We ran LDA on Al1 Cu1 Nb1 Ru1 [F-43m] and found that its elastic constant C44 is 83.36 GPa, its Poisson's ratio (Hill average) is 0.404, its longitudinal speed of sound in a polycrystal is 5.667 km/s, its transverse speed of sound in a polycrystal is 2.276 km/s and its elastic Debye temperature is 319.3 K. When Ag2 Cu3 Pt1 [P-6m2] is calculated with HSE06, the density of states within about 0.2 eV of the Fermi level is 0.271 states/eV per atom, the shear modulus (Hill average) is 45.37 GPa, the Young's modulus (Hill average) is 121.8 GPa, the elastic constant C11 is 218.0 GPa, the elastic constant C12 is 102.9 GPa and the elastic constant C13 is 78.44 GPa. We ran r2SCAN+D3(BJ) on S1 Se1 Si1 [C2/m] (-3% biaxial strain in the (001) plane) and found that its volume is 24.8 Å³ per atom. When ordered Mo₀.₂₅W₀.₇₅O₃ [P4] is calculated with GGA-PBEsol, the energy of formation is -2.14 eV per atom. We ran optB86b-vdW on Rh1 Ta1 [P2₁/m] and found that its density of states within about 0.2 eV of the Fermi level is 0.693 states/eV per atom and its mean Fermi velocity is 4.512 10⁵ m/s. When Ge1 Mg3 O8 Zn3 [C2/m] is calculated with rigid-ion Morse (force field), the volume is 9.9 Å³ per atom. When As2 Ta1 [P6₄22] is calculated with HSE06, the lowest optical phonon at the zone centre (negative if imaginary) is 60.26 cm⁻¹. When Sc2ZnC [P63/mmc] is calculated with PET-OMat-S (machine-learned potential), the volume is 17.4 Å³ per atom. When Ba2Cu3AgO4 [C2/m] is calculated with GGA-PBEsol, the lowest optical phonon at the zone centre (negative if imaginary) is 25.87 cm⁻¹, the mean electronic relative permittivity is 6.253 and the long-wavelength refractive index (mean over directions) is 2.501. We ran r²SCAN on Ba1 I1 O6 Rb1 Sr1 [R3] (remark: without LO-TO splitting) and found that its top optical phonon is 696 cm⁻¹. When Au2 Nb1 [P6/mmm] is calculated with SCAN, the energy of formation is -0.27 eV per atom. When Hf1 O6 Pb2 Zr1 [R3m] is calculated with SevenNet-0 (machine-learned potential), the energy of formation is -2.54 eV per atom. We ran DD-RSH-CAM on Cd1 Mg1 S1 Se1 [R3m] and found that its theoretical smallest direct gap is 2.822 eV. We ran HSE06 on Pb2 S1 Se2 Sn2 Te1 [Cm] (+0.8% uniaxial strain along [010]) (remark: without LO-TO splitting) and found that its top optical phonon is 179 cm⁻¹. When Al1 B1 Ga2 P4 [Amm2] (-3% uniaxial strain along [010]) is calculated with r²SCAN, the lattice constant a is 3.704 Å, the lattice constant b is 7.218 Å, the lattice constant c is 10.64 Å, the density is 3.514 g/cm³, the mean distance to the nearest neighbour is 2.165 Å and the shortest distance from Ga to its first shell of neighbours is 2.264 Å. We ran optB88-vdW on RaCaSe2 [R-3m] and found that its hole mass (harmonic mean over directions) is 0.420 m_e. We ran GGA-PBEsol on Cr2 N3 V4 [C2] and found that its energy of formation is -0.93 eV per atom. When Au1 Be1 Li1 Zr1 [F-43m] is calculated with SCAN+rVV10, the energy of formation is -0.48 eV per atom. We ran HISS on Al2 As3 Ga2 Sb1 [C2] (-3% biaxial strain in the (001) plane, other dimensions held) (remark: without LO-TO splitting) and found that its top optical phonon is 398 cm⁻¹. We ran LDA on Hf1 S2 Se6 Ti1 Zr2 [P1] (remark: doubtful: the gap is so narrow that the bands may be crossed or inverted) and found that its theoretical band gap is 0.14 eV. We ran r²SCAN on Ca1 Sr1 Zn1 [P4/nmm] and found that its volume is 34.8 Å³ per atom. When MgInAlO4 [R3m] is calculated with vdW-DF-cx, the theoretical band gap is 2.68 eV. When K1 Li1 Se1 [P-6m2] is calculated with r²SCAN, the density is 2.668 g/cm³, the mean distance to the nearest neighbour is 2.825 Å, the lattice constant a is 4.344 Å, the lattice constant c is 4.762 Å and the mean distance from the Se site to its 3 nearest neighbours is 2.508 Å. When Ag2 Au1 O6 Pd3 [P2/m] is calculated with r²SCAN, the energy of formation is -0.39 eV per atom. We ran PET-OMat-S+D3(BJ) (machine-learned potential) on Ca2 Cd1 I6 [P-31m] and found that its energy of formation is -1.58 eV per atom. When FePbF6 [R-3] (on the lattice of FeSnF6) is calculated with r²SCAN, the mean distance to the nearest neighbour is 1.952 Å and the mean distance from the Pb site to its 6 nearest neighbours is 2.237 Å. When Bi2 La1 P1 Sb1 Y3 [Pm] is calculated with r²SCAN, the energy of formation is -1.37 eV per atom. When Hf1 Ni2 Ti1 W2 [Imm2] is calculated with GGA-PBEsol, the density of states within about 0.4 eV of the Fermi level is 1.188 states/eV per atom, the shear modulus (Hill average) is 71.05 GPa, the Young's modulus (Hill average) is 191.2 GPa, the highest zone-centre vibration of the computed cell is 310.4 cm⁻¹, the Poisson's ratio (Hill average) is 0.345 and the longitudinal speed of sound in a polycrystal is 4.804 km/s. We ran DD-r2SCANH on H3 I1 Si1 [Pmn2₁] and found that its theoretical smallest direct gap is 6.561 eV. When Ca2 Pd1 Pt1 [P4/mmm] is calculated with GGA-PBEsol, the resistivity at 300 K is 7.3 μΩ cm. We ran PBEsol+D3 on Br1 C3 N1 [P2₁/m] and found that its energy of formation is 0.81 eV per atom. When Sb2 Se2 Te1 [R-3m] (+3% shear strain between [11-20] and [0001]) is calculated with M06 (remark: doubtful: the step to a band edge, which was taken from another method's bands, may not hold here), the theoretical band gap is 1.48 eV.